DFT results

tetragonal Ruddlesden–Popper La-4310 was studied in r2SCAN+U, where its orbital-resolved DOS at EF for La 5d (eV⁻¹ per La atom) equals 0.003, its orbital-resolved DOS at EF for La 4f (eV⁻¹ per La atom) equals 0.004, its orbital-resolved DOS at EF for Ni 3d (eV⁻¹ per Ni atom) equals 0.17 and its orbital-resolved DOS at EF for O 2p (eV⁻¹ per O atom) equals 0.11.
Within DFT-r2SCAN, MnMg4N4 (P-1) is found to have a Curie-Weiss temperature θCW of -25 K.
YPt6Cu6 (Immm) was studied in DFT-r2SCAN, where its Drude plasma energy ħΩ_p equals 3.97 eV, its √⟨v_F²⟩ equals 5.30 ×10⁵ m/s, its ρ0λ product equals 17.5 ×10⁻¹⁶ Ω m², its minimum plasma frequency equals 3.47 eV, its maximum Drude plasma frequency equals 4.32 eV and its ρλ product along the best axis equals 14.8 ×10⁻¹⁶ Ω m².
OsFeCsO6 (P312) was studied in r2SCAN+U, where its average QTAIM charge of Cs equals 0.94 e, its average QTAIM charge of Fe equals 1.94 e, its average QTAIM charge of Os equals 2.93 e and its average QTAIM charge of O equals -0.97 e.